{"compound": "potassium gold phosphide (K5AuP2)", "space_group": "R-3m", "system": "(11-20) facet, film thickness 8.3 Å", "method": "HSE06", "calculated Eg [eV]": 0.27}
{"compound": "Cu4Si", "space_group": "I4/m", "system": "(110) surface, 4.0 Å film", "method": "rev-vdW-DF2", "remark": "doubtful: it includes the strain energy of another functional's geometry", "surface formation energy [J m⁻²]": 1.85}
{"compound": "Sc-Al compound Sc5Al3", "space_group": "I4/mmm", "system": "(100) facet, film thickness 6.5 Å", "method": "HSE06", "remark": "doubtful: it includes the strain energy of another functional's geometry", "surface formation energy [J m⁻²]": 1.33}
{"compound": "Ti-Bi compound TiBi", "space_group": "P4/nmm", "method": "r²SCAN+D3(BJ)", "a-axis length [Å]": 3.511, "c [Å]": 7.772, "theoretical density [g/cc]": 8.904, "average nearest-neighbour interatomic distance [Å]": 2.896, "mean spacing of neighbouring layers [Å]": 7.772}
{"compound": "calcium palladium nickel phosphide (CaPdNiP2)", "space_group": "I-4m2", "system": "(100) facet, film thickness 6.0 Å", "method": "HSE06", "remark": "doubtful: it includes the strain energy of another functional's geometry", "surface formation energy [J m⁻²]": 1.08}
{"compound": "TiNbCo4Ag2", "space_group": "P-4m2", "system": "neutral Co vacancy (next to 4 Ag, 4 Co and 4 Nb), 32-atom cell", "method": "GGA-PBEsol", "DOS within ~0.4 eV of EF [states/eV per atom]": 0.761, "spin polarization around the Fermi energy [%]": -19.38, "net μ_spin per cell [Bohr magnetons]": 1.57, "maximum local spin moment [Bohr magnetons]": 0.245}
{"compound": "ordered Ga0.375Al0.625As0.75Sb0.25", "space_group": "Cm", "system": "silicon incorporated on the antimony sublattice (next to 3 Al and 1 Ga), substituted fraction x = 1/6", "method": "MACE-MPA-0 (machine-learned potential)", "substitutional energy [eV]": 0.46}
{"compound": "MgSc4Ag5", "space_group": "P4/mmm", "system": "Y substituting for Sc (site 2 of 2), 1 in 16", "method": "r²SCAN", "a-axis length [Å]": 3.399, "c [Å]": 17.13, "average bond length at the dopant site (8 nearest neighbors) [Å]": 3.079, "volumetric strain based on volume per atom [%]": 1.008}